DFT results

When an O atom (neighbours Zn at 1.90 Å (which has 3 O), Zn at 2.00 Å (4 O), In at 2.17 Å (5 O); 2.03 Å from the defect) at an O vacancy (charge +2; the missing O was bonded to 1 In and 3 Zn; nearest metals Zn at 2.2 Å, In at 2.2 Å, Zn at 2.4 Å, Zn at 2.5 Å and Zn at 3.3 Å) in glassy InGaZnO4 is calculated with DFT (r2SCAN) (remark: not checked against measurements; a learned potential made the glass; without the cell's charged background, about 0.2 eV higher per unit of positive charge; with the core hole its sign may differ), the initial-state O 1s binding-energy shift (relative to its element's mean in the defect-free film) is 0.54 eV and the initial-state O 1s binding-energy shift (relative to the same atom without the defect) is 1.21 eV.